Compound	Space group	Case	Functional	Remark	Result
Al2Cu2Ca	No. 139	-	HISS	doubtful	density of states within about 0.2 eV of the Fermi energy 0.350 states/eV per atom
Rh4RuHf5 (110)	No. 123	9.3-Å-thick slab	DFT (PBEsol)	-	γ_surf 1.82 J/m^2